Computed values

| Crystal | Space group | Functional | Result | lab value |
|---|---|---|---|---|
| Sc3As2 | No. 83 | r2SCAN | volume magnetization μ_0M 0.11 T; electron spin polarisation at ε_F -9 % | - |
| CrFeRh6 | P4/mmm | r2SCAN | volume magnetization μ_0M 0.24 T; electron spin polarisation at ε_F -32 % | - |
| Tl4HgPu3O12 | No. 229 | r2SCAN | volume magnetization μ_0M 0.22 T | - |
| Th2Zn17-type Gd2Fe17 | - | r2SCAN | volume magnetization μ_0M 1.28 T; electron spin polarisation at ε_F -48 % | saturation magnetisation = 1.02 T (Th2Zn17 type, 4.2 K) |
| CeBiFe2O6 | No. 7 | r2SCAN+U | volume magnetization μ_0M 0.096 T | - |
| NaCeScCl6 | No. 15 | r2SCAN+U | volume magnetization μ_0M 0.094 T | - |
| In2CrTe4 | No. 164 | r2SCAN+rVV10 | volume magnetization μ_0M 0.20 T; electron spin polarisation at ε_F 67 % | - |
| Cu3MgNi4O12 | No. 204 | r2SCAN+U | volume magnetization μ_0M 0.19 T; electron spin polarisation at ε_F 100 % | - |